Calculated properties

rev-vdW-DF2 run on AlMe2Cl adsorbed on bare tetragonal W2N(001), of the β-Mo2N type, molecular adsorption, coverage 0.68 nm⁻² (remark: the same calculation in r2SCAN+rVV10 missed its lab check; counts from the monomer, though the vapour can be largely dimers; the surface is metastable, as it has a lower form) finished: adsorption energy (negative if bound) = -2.78 eV
RPA@PBEsol//r2SCAN+rVV10 run on acetylacetone (enol) adsorbed on α-cristobalite SiO2(101) with 4.9 single silanols per nm², molecular adsorption, coverage 0.61 nm⁻² (remark: the same calculation in CCSD(T)-corrected RPA+rSE missed its lab check) finished: adsorption energy (negative if bound) = -0.83 eV
optB88-vdW//rev-vdW-DF2 run on C2H4 on the mixed cobalt/silicon-terminated CoSi2 (110) surface (remark: the same calculation in rev-vdW-DF2 missed its lab check) finished: adsorption energy (negative if bound) = -1.48 eV, formation energy (against CH4(g) and H2(g)) = 0.83 eV
HSE06-D3//r2SCAN+rVV10 run on N adatom on a bare AlN(10-10) slab, coverage of 1.08 × 10¹⁴ cm⁻² (remark: not checked against measurements) finished: adsorption energy (negative if bound) = -2.64 eV, adsorption energy (against half a free N2 molecule) = 2.27 eV
r2SCAN+rVV10 run on Ta(OEt)5 adsorbed on hydroxylated α-Al2O3(0001), with 15.3 bridging OH per nm², molecular adsorption, coverage 0.73 nm⁻² (remark: not checked against measurements; counts from the monomer, though the vapour can be largely dimers) finished: adsorption energy (negative if bound) = -2.05 eV
RPBE-D3//r2SCAN+rVV10 run on ZnEt2 adsorbed on Si0.5Ge0.5(100)-(2×1), with one Cl on each dimer atom, coverage 0.82 per nm², intact (remark: not checked against measurements; one random arrangement of the alloy; at best metastable, as a reacted form is lower in r2SCAN+rVV10) finished: adsorption energy (negative if bound) = -0.35 eV
vdW-DF2 run on Pt(MeCp)Me3 adsorbed on bare Ir(111), molecular adsorption, coverage 0.98 nm⁻² (remark: the same calculation in r2SCAN+rVV10 missed its lab check) finished: adsorption energy (negative if bound) = -0.74 eV
HSE06-D3//r2SCAN+rVV10 run on SiH4 adsorbed on hydroxylated wurtzite ZnO(10-10), with 3.0 terminal OH, 3.0 bridging OH and 3.0 H2O per nm², molecular adsorption, coverage 0.75 nm⁻² (remark: not checked against measurements) finished: adsorption energy (negative if bound) = -0.34 eV
RPBE//rev-vdW-DF2 run on Ru(10-11) with adsorbed CH3C(CH2)OH (remark: the same calculation in rev-vdW-DF2 missed its lab check) finished: adsorption energy (negative if bound) = -0.50 eV, formation energy (against CH4(g), H2O(g) and H2(g)) = 3.22 eV
HSE06-D3//r2SCAN+rVV10 run on O3/hydroxylated m-HfO2(-111), OH density 2.3 nm⁻² terminal and 2.3 nm⁻² bridging, molecular adsorption, coverage 0.76 nm⁻² (remark: not checked against measurements) finished: adsorption energy (negative if bound) = -0.46 eV
RPBE-D3//r2SCAN+rVV10 run on SiMe3Cl adsorbed on bare Ge(100), with buckled dimers (p(2×2)), molecular adsorption, coverage 0.78 nm⁻² (remark: the same calculation in r2SCAN+rVV10 missed its lab check) finished: adsorption energy (negative if bound) = -0.41 eV
HSE06-D3//r2SCAN+rVV10 run on atomic Cl adsorbed on bare anatase TiO2(001), coverage 0.78 per nm² (remark: not checked against measurements; the real surface's reconstruction is left out; a bond of the surface opens) finished: adsorption energy (negative if bound) = -1.81 eV, adsorption energy (against half a free Cl2 molecule) = -0.50 eV
rev-vdW-DF2 run on HF/Mo(110), clean surface, molecular adsorption, coverage 0.89 nm⁻² (remark: the same calculation in r2SCAN+rVV10 missed its lab check; at best metastable, as a reacted form is lower in r2SCAN+rVV10) finished: adsorption energy (negative if bound) = -0.32 eV
ωB97M-V//r2SCAN+rVV10 run on acetylacetone (enol) adsorbed on bare bixbyite Y2O3(111), molecular adsorption, coverage 0.52 nm⁻² (remark: at best metastable, as a reacted form is lower in r2SCAN+rVV10) finished: adsorption energy (negative if bound) = -2.64 eV
r2SCAN+rVV10 run on Ga(NMe2)3 adsorbed on bare β-Ga2O3(010), coverage 0.73 per nm², intact (remark: not checked against measurements; counts from the monomer, though the vapour can be largely dimers; the surface is metastable, as it has a lower form; at best metastable, as a reacted form is lower in r2SCAN+rVV10) finished: adsorption energy (negative if bound) = -5.08 eV
rev-vdW-DF2//r2SCAN+rVV10 run on HCl adsorbed on bare β-Si3N4(0001), coverage 0.67 per nm², intact (remark: not checked against measurements; the surface is metastable, as it has a lower form; at best metastable, as a reacted form is lower in r2SCAN+rVV10) finished: adsorption energy (negative if bound) = -0.67 eV
RPBE-D3//r2SCAN+rVV10 run on HfCl4 adsorbed on Si(111), with one CH3 on each top Si atom, coverage 0.87 per nm², intact (remark: not checked against measurements) finished: adsorption energy (negative if bound) = -0.36 eV
r2SCAN+rVV10//rev-vdW-DF2 run on O3 adsorbed on Cl-precovered Rh(111) with 6.0 Cl atoms per nm², in-plane cell area 1.01 nm² (remark: the same calculation in rev-vdW-DF2 missed its lab check on clean surfaces; an adsorbed state may be short-lived; it may split as it lands; the slab's lower magnetic state isn't used) finished: adsorption energy (negative if bound) = -2.48 eV
rev-vdW-DF2 run on Cu(111) with adsorbed SiI2(CH3)2 (remark: this method missed its lab check) finished: adsorption energy (negative if bound) = -0.75 eV, formation energy (against CH4(g), SiH4(g), HI(g) and H2(g)) = -1.90 eV
RPBE//rev-vdW-DF2 run on cyclo[CH(SiI3)CHCHCHCH] ring on the Ru/Si termination of CsCl-type RuSi(110) (remark: the same calculation in rev-vdW-DF2 missed its lab check) finished: adsorption energy (negative if bound) = 0.04 eV, formation energy (against HI(g), SiH4(g), CH4(g) and H2(g)) = 4.92 eV
HSE06-D3//r2SCAN+rVV10 run on H2S adsorbate on hexagonal La2O3(0001) bearing 10.0 OH per nm² from hydroxylation, molecular adsorption, coverage 0.83 nm⁻² (remark: not checked against measurements; one of several forms of this termination; the surface is metastable, as it has a lower form; at best metastable, as a reacted form is lower in r2SCAN+rVV10) finished: adsorption energy (negative if bound) = -0.61 eV
optB88-vdW//rev-vdW-DF2 run on SiCl2I2 adsorbed on the TiSi2 (131) facet terminated by silicon and titanium (C54 structure, a axis shortest, c axis longest) (remark: the same calculation in rev-vdW-DF2 missed its lab check; an adsorbate has partly split; some starts fell apart, so it may be short-lived) finished: adsorption energy (negative if bound) = -2.64 eV, formation energy (against HCl(g), SiH4(g), HI(g) and H2(g)) = -5.59 eV
HSE06-D3//r2SCAN+rVV10 run on H2S adsorbed on bare diamond(100), with symmetric dimers (2×1), coverage 0.99 per nm², intact (remark: the same calculation in r2SCAN+rVV10 missed its lab check; at best metastable, as a reacted form is lower in r2SCAN+rVV10) finished: adsorption energy (negative if bound) = -0.29 eV
rev-vdW-DF2 run on SiBr3Cl adsorbate on the Si termination of hexagonal MoSi2(10-11) (remark: this method missed its lab check) finished: adsorption energy (negative if bound) = -0.52 eV, formation energy (against HCl(g), SiH4(g), HBr(g) and H2(g)) = -3.55 eV